PuNbO4 (C2/c): theory against experiment

Density
- expt.: 8.29 g/cm³ (monoclinic)
- calculated, r2SCAN+U: 8.37 g/cm³
- calculated, HSE06 hybrid DFT: 8.42 g/cm³
- calculated, r2SCAN meta-GGA: 8.45 g/cm³